## CaAuSb (F-43m), (210) surface
DFT (r2SCAN) results
surface formation energy: 0.74 J/m2

## Ba4LaO5 (I4, no. 79)
DFT (r2SCAN) results
modulus of rigidity: 39 GPa
modulus of elasticity: 99 GPa